Computed values

We ran DFT-LDA on the point defect Mo_Nb (site 1 of 5) in tetragonal Nb14VPt (space group P4/mmm) (1 in 28) and found that its density of states within about 0.4 eV of the Fermi level is 1.066 states/eV per atom.
When the point defect V_Pt[0] (next to 4 Mg and 5 Sc) in orthorhombic MgSc3Pt2 (space group Pmc2_1) (24-atom cell) is calculated with HSE06 hybrid DFT, the density of states within about 0.4 eV of the Fermi level is 0.678 states/eV per atom.
When the point defect V_Ca[0] (5-fold site) in rhombohedral Ca4Pt3 (space group R-3m) (28-atom cell) is calculated with r2SCAN meta-GGA, the density of states within about 0.4 eV of the Fermi level is 0.319 states/eV per atom.
We ran vdW-DF-cx on rhombohedral Au2InSn2Sb (space group R3m) and found that its density of states within about 0.4 eV of the Fermi level is 0.417 states/eV per atom.
We ran r2SCAN meta-GGA on the point defect O_i[0] in trigonal BaIrRhO6 (space group P312) (27-atom cell) and found that its density of states within about 0.4 eV of the Fermi level is 0.572 states/eV per atom.
We ran r2SCAN meta-GGA on the point defect Al_In in orthorhombic Au8Ag3In2 (space group Cmmm) (1 in 4) and found that its density of states within about 0.4 eV of the Fermi level is 0.311 states/eV per atom.
When a vanadium-on-Hf substitution (10-fold site) in tetragonal Hf3Te2 (space group I4/mmm) (1 in 15) is calculated with HSEsol, the density of states within about 0.4 eV of the Fermi level is 0.365 states/eV per atom.
We ran r²SCAN+SOC on rhombohedral MgAg3Ga3 (space group R-3m) and found that its density of states within about 0.4 eV of the Fermi level is 0.296 states/eV per atom.
When tetragonal Co2WSi2 (space group I4/mmm) is calculated with r2SCAN meta-GGA, the density of states within about 0.4 eV of the Fermi level is 0.648 states/eV per atom.
We ran SCAN+rVV10 on the point defect C_B in trigonal YNi3AuB (space group P-31m) (1 in 6) and found that its density of states within about 0.4 eV of the Fermi level is 0.441 states/eV per atom.
When the point defect Si_P (next to 4 In) in monoclinic In2AlN2P (space group Pm) (1 in 4) is calculated with HSE06 hybrid DFT, the density of states within about 0.4 eV of the Fermi level is 0.055 states/eV per atom.
When PtPdNi3 (space group C2/m) is calculated with DFT (PBEsol), the density of states within about 0.4 eV of the Fermi level is 1.479 states/eV per atom, the spin polarisation near the Fermi level is -52.82 % and the largest spin moment on one atom is 0.800 μB.